Al3In2GaTe3Se3, two-dimensional crystal; GGA-PBEsol (remark: doubtful); valence band maximum below the vacuum level 5.6 eV
TiSnS4, two-dimensional crystal; r²SCAN; valence band maximum below the vacuum level 6.7 eV
hexagonal BN (space group P-6m2, #187), two-dimensional crystal, 1-layer-thick film; optB88-vdW; valence band maximum below the vacuum level 6.1 eV
zinc blende BP (space group F-43m, #216), (110) face, 6.4 Å slab; r²SCAN+rVV10; valence band maximum below the vacuum level 6.0 eV